Calculated properties

Calculations on a C atom (in CH3; bonded to 3 H, and to Al of the surface) of the adsorbed product of the step OMe* → O* + CH3* (earlier: OMe is adsorbed alone) on adsorbate-free Al(111) (0.91 nm⁻² coverage) with RPBE ΔSCF on r2SCAN+rVV10 geometries (remark: not checked against measurements; the product may have lower forms) yield a core-level C 1s binding-energy shift (relative to C bonded to 3 H and O in gaseous MeOH, after adding the adsorbate-free surface's work function) of -5.08 eV.

With PBEsol ΔSCF on r2SCAN+rVV10 geometries, we obtain for a C atom (in CH3; bonded to 3 H, and to C of the surface) of reacted InMe3 (split into C2H6In (on O) and C2H6 (with CH3 from the slab, with no bond to the surface)) on (101) face of alpha-cristobalite (SiO₂) bearing 4.9 OCH₃ groups per square nanometer (0.61 nm⁻² coverage) (remark: not checked against measurements; other products may be lower) a C 1s BE shift relative to C coordinated to 3 H and one In in trimethylindium (TMI) vapor of 0.18 eV.

With PBEsol ΔSCF on r2SCAN+rVV10 geometries, we obtain for a C atom (in C2H5Zn; bonded to 2 H, C and Zn) of the adsorbed product of the step O-H* + ZnEt2 → O-ZnEt* + C2H6 on β-Si3N4(0001) with 6.0 OH and 6.0 NH per nm² (coverage 0.67 per nm²) (remark: not checked against measurements; the surface is metastable, as it has a lower form; the product may have lower forms) a C 1s core-level shift vs. C bonded to 2 H, C and Zn in gas-phase ZnEt2 of 0.18 eV.

With HSE06 ΔSCF on r2SCAN+rVV10 geometries, we obtain for a C atom (bonded to 3 H and C; C-C 1.52 Å) of intact adsorbed Ru(EtCp)2 on amorphous HfO₂ with 6.7 F atoms/nm² (0.84 nm⁻² coverage) (remark: not checked against measurements; one small patch, and a learned potential made the glass; the surface is metastable, as it has a lower form) a core-level C 1s binding-energy shift (relative to C bonded to 3 H and C in gaseous Ru(EtCp)2) of -0.27 eV.

Calculations on a C atom (in C2H6N; bonded to 3 H and N; one of 2 alike) of the adsorbed product of the step Hf(NMe2)4 → Hf(NMe2)3* + NMe2* on adsorbate-free W(110) (0.88 nm⁻² coverage) with RPBE ΔSCF on r2SCAN+rVV10 geometries (remark: not checked against measurements; the product may have lower forms) yield a core-level C 1s binding-energy shift (relative to C bonded to 3 H and N in gaseous Hf(NMe2)4, a mean over 8 such atoms, after adding the adsorbate-free surface's work function) of -0.85 eV.

Calculations on a C atom (in C2H6N; bonded to 3 H and N; one of 2 alike) of the adsorbed product of the step Sn(NMe2)4 → Sn(NMe2)3* + NMe2* on bare Ge(100), with buckled dimers (p(2×2)) (coverage 0.78 per nm²) with HSE06 ΔSCF on r2SCAN+rVV10 geometries (remark: not checked against measurements; the product may have lower forms) yield a C 1s binding energy shift with respect to C bound to 3 H and one N in gas-phase TDMASn of -0.92 eV.

Calculations on a C atom (in C2H4; bonded to H and C, and to 3 Ta of the surface) of reacted GaEt3 (split into C2H5Ga (on Ta), C2H5 (on Ta), C2H4 (on Ta) and H (on Ta)) on adsorbate-free Ta(110) (0.81 nm⁻² coverage) with PBEsol ΔSCF on r2SCAN+rVV10 geometries (remark: not checked against measurements; other products may be lower) yield a core-level C 1s binding-energy shift (relative to C bonded to 2 H, C and Ga in gaseous GaEt3, after adding the adsorbate-free surface's work function) of -0.99 eV.

Calculations on a C atom (bonded to 3 Si at 1.84 to 1.85 Å; 2.3 Å from the defect's centre; 2.2 Å into the 4H-SiC from the interface) at a Si vacancy with added 2 H (charge -1; spin moment 1 μB; 2.1 Å into the 4H-SiC from the interface) in a stack of SiO₂/4H-SiC(112̄0) stack with PBEsol ΔSCF on HSE06 geometries (remark: atoms' shifts narrowly missed their lab check; one small model of the interface; the mean of any spin-split line; includes a move of the unpaired electrons, which photoemission may not show) yield a C 1s binding energy minus its average over interior sites of the 4H-SiC without the defect of -1.59 eV.

Calculations on a C atom (bonded to 3 H and N) of intact adsorbed HNEtMe on pristine TiN (100) facet (0.86 nm⁻² coverage) with r2SCAN ΔSCF on r2SCAN+rVV10 geometries (remark: not checked against measurements; the hole is probably overscreened in this small cell) yield a core-level C 1s binding-energy shift (relative to C bonded to 3 H and N in gaseous HNEtMe, after adding the adsorbate-free surface's work function) of -1.45 eV and a final-state (screening) part of the C 1s shift (relative to C bonded to 3 H and N in gaseous HNEtMe, after adding the adsorbate-free surface's work function) of -2.26 eV.

With r2SCAN ΔSCF on r2SCAN+rVV10 geometries, we obtain for a C atom (bonded to H and 2 C, and to 2 Mo of the surface; one of 2 alike) of intact adsorbed Ru(acac)3 on adsorbate-free Mo(110) (0.65 nm⁻² coverage) (remark: not checked against measurements; partly dissociated, with a bond stretched by over 18%; at best metastable, as a reacted form is lower) a work-function-corrected C 1s binding energy shift vs. C with 4 bonded H neighbours in CH₄ vapour (Φ of the adsorbate-free surface added) of -1.85 eV, a C 1s binding-energy shift excluding final-state relaxation, with the pre-adsorption surface work function added (reference: C bonded to 4 H in gas-phase CH₄) of 2.34 eV and a final-state (FS) term of the C 1s CLS (ref. C bound to 4 H in CH₄ gas, adsorbate-free surface WF added) of -4.19 eV.

With PBEsol ΔSCF on r2SCAN+rVV10 geometries, we obtain for a C atom (bonded to H, 2 C and Ru; one of 6 alike) of intact adsorbed Ru(EtCp)2 on bare Cu2O(111) (coverage 0.81 per nm²) (remark: not checked against measurements; another termination may be more stable; the surface is metastable, as it has a lower form) a core-level C 1s binding-energy shift (relative to C bonded to H, 2 C and Ru in gaseous Ru(EtCp)2, a mean over 6 such atoms) of 0.09 eV.

Calculations on a C atom (bonded to 3 H and Al; C-Al 1.95 Å) of intact adsorbed AlMe3 on Si(100)-(2×1):F with F–Si–Si–F dimers (0.85 nm⁻² coverage) with PBEsol ΔSCF on r2SCAN+rVV10 geometries (remark: not checked against measurements; at best metastable, as a reacted form is lower) yield a C 1s XPS chemical shift vs. gas-phase Al(CH3)3 (its C bonded to 3 H and Al) of -1.03 eV.